Calculated properties

Hf5In4Al (space group #123) by r2SCAN => E_f -0.29 eV/atom
C12H18MnO14S2 (space group #2) by r2SCAN+U+rVV10 => E_f -0.80 eV/atom
Cd2PdNpO6 (space group C2/m) by r2SCAN => E_f -1.83 eV/atom
Ti2Nb4C3As3 (space group #15) by r2SCAN => E_f -0.88 eV/atom
NdYbS3 (space group Cmcm) by r2SCAN => E_f -2.23 eV/atom
Li2Ca3MgSi2N6 (space group #12) by r2SCAN => E_f -1.23 eV/atom
Na2Li2P2S6 (space group #12) by r2SCAN => E_f -1.00 eV/atom
SrPb (space group #63) by r2SCAN => E_f -0.72 eV/atom
BiInIrO6 (space group #163) by r2SCAN => E_f -1.15 eV/atom
CsMnTc2O8 (space group #12) by r2SCAN => E_f -1.75 eV/atom
Hf5ZrIn6 (space group #71) by r2SCAN => E_f -0.29 eV/atom
Cu2CoTi3S8 (space group #166) by r2SCAN => E_f -1.12 eV/atom